Simulation summary

With r2SCAN+rVV10, we obtain for O₂ on the clean rutile GeO₂(110) surface (0.93 intact molecules per nm²) an E_def,surf of 0.01 eV, a molecular deformation energy on adsorption of 0.00 eV, an adsorbate-surface interaction energy E_int at the adsorbed geometry of -0.29 eV, a nonlocal dispersion contribution to the adsorption energy of -0.14 eV, a ΔE_ZPE on adsorption of 0.02 eV and a maximum adsorbate vibrational wavenumber (harmonic approximation) of 1618 1/cm.

With G0W0@ωB97X-D3(BJ)//ωB97X-D3(BJ), we obtain for gaseous RuH(PF3)4 (name: hydridotetrakis(trifluorophosphine)ruthenium) (remark: not checked against measurements) an ionisation energy of occupied level 13, counted from the highest, degenerate levels grouped of 16.1 eV, an ionisation energy of occupied level 14, counted from the highest, degenerate levels grouped of 16.5 eV, an ionisation energy of occupied level 15, counted from the highest, degenerate levels grouped of 16.8 eV, an ionisation energy of occupied level 16, counted from the highest, degenerate levels grouped of 17.7 eV, an ionisation energy of occupied level 17, counted from the highest, degenerate levels grouped of 18.8 eV and an ionisation energy of occupied level 18, counted from the highest, degenerate levels grouped of 19.4 eV.

With r²SCAN, we obtain for a Zn atom (bonded to 4 O; 3.61 Å from the defect) at interstitial H (charge -1; as H on metal; nearest metals Zn at 1.6 Å, Zn at 1.6 Å, In at 2.9 Å, In at 2.9 Å and In at 3.2 Å) in amorphous indium zinc oxide with an atomic In:Zn ratio of 1:1 (remark: such values missed their lab check; a learned potential made the glass; usually not the lowest form at this charge; includes a lasting rearrangement of the glass; the sign means little, as η is near 1) a nuclear quadrupole coupling constant C_Q of ⁶⁷Zn of -22.2 MHz and an electric-field-gradient (EFG) asymmetry η of 0.97.

Calculations on He in an interstitial position (Heᵢ) in tungsten mononitride (WN) in Pm-3m (He dissolved from He gas into its most stable position, adjacent to 6 N) with r²SCAN (remark: not checked against measurements) yield a solution energy without ZPE correction of 1.52 eV and an E_sol (with ZPE) of 1.65 eV.